{"formula": "Ag2CuSn intermetallic", "sg": "No. 156", "xc": "SCAN", "calculated band gap [eV]": 0.0}
{"formula": "gallium aluminum oxide (GaAl3O6)", "sg": "No. 148", "case": "R-3 ordering, 50% unlike pairs", "xc": "MACE-MPA-0+D3(BJ) (machine-learned potential)", "volume [Å³ per atom]": 9}